{"formula": "Cu", "sg": "Fm-3m, #225", "case": "isolated [111] nanowire with a diameter of 1.27 nm, made, 69 atoms per repeat", "xc": "RPBE on rescaled r2SCAN geometries", "remark": "not checked against measurements", "excess energy over the bulk crystal (0 K) [eV/atom]": 0.323, "excess energy per nominal surface area (0 K) [J/m²]": 1.37}
{"formula": "WC", "sg": "P-6m2, #187", "case": "isolated [10-10] nanowire with a diameter of 0.97 nm, made, 36 atoms per repeat, as W18C18", "xc": "RPBE on rescaled r2SCAN geometries", "remark": "not checked against measurements", "excess energy over the bulk crystal (0 K) [eV/atom]": 1.092, "excess energy per nominal surface area (0 K) [J/m²]": 4.02}